Calculated properties

## HfCuSiAs (P4/nmm), (112) surface
r²SCAN+rVV10 results
surface energy: 1.6 J/m²

## scheelite CaWO4(001) surface
RPBE results
remark: relaxed again to a volume 8% larger than its try's
adsorption energy of H by RPBE: 1.35 eV

## PtIn (P63/mmc)
r²SCAN with the RPA's correction results
mean energy of a set of vacancies with the RPA's correction: 1.82 eV

## La2InTe (Cmcm)
r²SCAN+rVV10 results
shear modulus: 28 GPa
Young's modulus: 72 GPa

## LuBiO4 (P4/nbm, no. 125), interstitial I atom (I(i))
r²SCAN, against HSE06's band edges results
defect's deepest level, from the nearer band edge: 0.53 eV

## Mn8Ge(010) surface (Fmmm, no. 69)
r²SCAN results
remark: on the Mn side of (010), nearest to Mn
barrier to splitting adsorbed H2O in r2SCAN: 0.34 eV
transition-state energy for splitting H2O in r2SCAN: -0.14 eV

## wurtzite-derived CdGeN2(120) surface
r²SCAN results
surface energy: 1.6 J/m²

## Cr23C6-type Co23B6
r²SCAN results
largest atomic moment: 2.23 μB
magnetisation: 1.45 T
size of the spin polarisation at Fermi level: 53 %
lead of parallel spins over the best other order: 23 meV per magnetic atom

## CaGeN (P4/nmm)
r²SCAN results
energy of the cheapest swap of two unlike atoms: 3.84 eV

## Zn32O16TeSe15(102) surface (I-4, no. 82)
r²SCAN results
surface energy: 0.5 J/m²

## Ta4GaC2(130) surface (Cmcm, no. 63)
RPBE results
adsorption energy of H by RPBE: -0.99 eV

## Ni5Ge2 (P63cm), interstitial Ar
r²SCAN results
change of the cell's net moment with one Ar atom added: 0.00 μB

## La4Cu3Si (Pmm2, no. 25)
r²SCAN results
largest atomic moment: 0.17 μB
magnetisation: 0.00 T
size of the spin polarisation at Fermi level: 0.00 %
lead of parallel spins over the best other order: -5 meV per magnetic atom

## delta-TaNi3
r²SCAN+rVV10 results
bulk modulus: 252 GPa

## Cd2SbI (Pna21, no. 33)
the study of doping limits (r²SCAN+rVV10, against HSE06's band edges) results
p-type doping limit above the valence-band top: 0.36 eV

## ScTi4N(100) surface (C2/c, no. 15)
r²SCAN results
adsorption energy of H by r2SCAN: -1.36 eV